{"formula": "Cd₄SnSe₅", "sg": "I4/mmm", "case": "-2% uniaxial strain along [110]", "xc": "hybrid DFT (HSE06)", "mean density of states in a window of roughly ±0.2 eV centred on E_F [states/eV per atom]": 0.109, "energy relative to the unstrained structure [meV/atom]": 2.853, "uniaxial normal stress (compression negative) [GPa]": -1.974}